First-principles data

crystal & case & method & remark & thermodynamic threshold energy at 0 K [eV] \\
\hline
the gas-phase dissociative ionization e⁻ + MgPhCl → MgPh⁺ + Cl + 2 e⁻ & - & r²SCAN-D4//ωB97X-D3(BJ) & not checked against measurements & 11.45 \\
gas-phase dissociative ionization e⁻ + ScH(NEtMe)2 → Sc(NEtMe)2⁺ (rearranged) + H + 2 e⁻ & - & PBE0-D3(BJ)//ωB97X-D3(BJ) & not checked against measurements & 7.85 \\
gas-phase dissociative ionization e⁻ + Ti(OMe)3(OSiMe3) → Ti(OMe)2(OSiMe3)⁺ + OCH3 + 2 e⁻ & - & ωB97M-V//ωB97X-D3(BJ) & not checked against measurements & 10.59 \\
gas-phase ion-pair formation e⁻ + PMe2(SiMe3) → PMe2⁻ + SiMe3⁺ + e⁻ & - & PBE0-D3(BJ)//ωB97X-D3(BJ) & not checked against measurements & 8.72 \\
gas-phase dissociative electron attachment e⁻ + ScCl3(NMe3) → ScCl3⁻ + NMe3 & - & PBE0-D3(BJ)//ωB97X-D3(BJ) & not checked against measurements & -0.04 \\
reaction Ru(PF₃)₅(g) + e⁻ → Ru(PF₃)₄⁻(g) + PF₃(g) & - & PBE0-D3(BJ)//ωB97X-D3(BJ) & not checked against measurements & -1.00 \\
electron-impact ion-pair formation from gas-phase Mn(SiH₃)(CO)₄ yielding Mn(CO)₄⁺ and SiH₃⁻ & - & B2GP-PLYP-D3(BJ)//ωB97X-D3(BJ) & not checked against measurements; a ground state's spin is unsure & 9.53 \\
reaction Co(CF₃)(CO)₄(g) + e⁻ → Co(CO)₄⁻(g) + CF₃(g) & - & PBE0-D3(BJ)//ωB97X-D3(BJ) & not checked against measurements; the double hybrid and the other functionals disagree & -0.64 \\
gas-phase ion-pair formation e⁻ + MoOCl(NEtMe) → MoCl(NEtMe)⁺ (rearranged) + O⁻ + e⁻ & - & CCSD(T)//ωB97X-D3(BJ) & not checked against measurements; some of this molecule's thresholds have a large triples correction; a ground state's spin is unsure & 11.93 \\
gas-phase dissociative ionization e⁻ + SnH(NMe2) → SnH + NMe2⁺ (rearranged) + 2 e⁻ & - & r²SCAN-D4//ωB97X-D3(BJ) & not checked against measurements & 8.54 \\
gas-phase ion-pair formation e⁻ + Hf(OMe)3(OSiMe3) → Hf(OMe)3⁺ + OSiMe3⁻ + e⁻ & - & PBE0-D3(BJ)//ωB97X-D3(BJ) & not checked against measurements & 9.01 \\
gas-phase loss of neutral pyridine from W(CO)₄(py) on electron-impact ionization, giving W(CO)₄⁺ and 2 outgoing electrons & py: pyridine & B2GP-PLYP-D3(BJ)//ωB97X-D3(BJ) & not checked against measurements & 10.26 \\
gas-phase dissociative ionization e⁻ + MnCp(CO)(PH3) → MnCp(CO) + PH3⁺ + 2 e⁻ & - & ωB97M-V//ωB97X-D3(BJ) & not checked against measurements; a ground state's spin is unsure & 10.43 \\
gas-phase dissociative electron attachment e⁻ + Sb(NEtMe)2(OH) → Sb(NEtMe)(OH)⁻ + NEtMe & - & PBE0-D3(BJ)//ωB97X-D3(BJ) & not checked against measurements & 1.25 \\
gas-phase dissociative electron attachment e⁻ + YCp2(SH) → YCp2 + SH⁻ & - & r²SCAN-D4//ωB97X-D3(BJ) & not checked against measurements & 2.00 \\
gas-phase DEA channel NbF₅(py) + e⁻ → F⁻ + NbF₄(py) & py: pyridine & PBE0-D3(BJ)//ωB97X-D3(BJ) & not checked against measurements & 2.03 \\